Computed values

HSE06+D3(BJ) gives ZrPtSSe3 (space group P3m1) (remark: doubtful: the gap is so narrow that the bands may be crossed or inverted) a theoretical band gap of 0.14 eV. DFT-LDA gives Te4Sb3AsCl4 (space group Cm) a minimum optical phonon frequency ω_min at the Γ point (imaginary modes negative) of 40.97 cm^-1. HSE06 hybrid DFT gives MnPb2 (space group I4/mcm) a magnetic moment per atom of 0.00 Bohr magnetons per atom. PET-OMat-S (machine-learned potential) gives Sn5S2Se2Te (space group R3m) (-2.4% biaxial strain in the (10-10) plane) a strain energy E_s of 1.571 meV/atom and a half-trace of the in-plane stress tensor (compression negative) of -0.904 GPa. HSE06 hybrid DFT predicts that Ra2LaSbO6 (space group R-3) (+0.75% strain applied along the [11-20] axis) has a theoretical minimum direct band gap of 5.571 eV. PBEsol+SOC predicts that ordered In0.5Al0.5Sb0.75As0.25 (space group R3m) has a theoretical band gap of 0.00 eV. TM gives BaAu (space group P63/mmc) (lattice parameters set to BaIr values) a N(E) within ~0.2 eV of E_F of 0.765 states/eV per atom and an avg. Fermi velocity v_F of 4.046 10⁵ m/s. DFT (PBEsol) gives PdMg5 (space group P-62m) an E_form of -0.22 eV per atom. DFT (PBEsol) predicts that IrCuAl4 (space group R-3m) has a theoretical band gap of 0.00 eV. r2SCAN meta-GGA gives HfSnO4 (space group Cmmm) a length of lattice vector a of 6.769 Å, a lattice constant b of 6.819 Å, a c of 3.198 Å, a density of 8.128 g/cc and an average nearest-neighbor distance ⟨d_NN⟩ of 2.071 Å. OFR2 gives Tl3AsSe3 (space group R3m) a theoretical minimum direct band gap of 0.623 eV. When Tl3AsSe3 (R3m) is measured, the band gap is 1.3 eV. HSE06 hybrid DFT predicts that FeNi2ZnN (space group P4/mmm) has a theoretical band gap of 0.00 eV.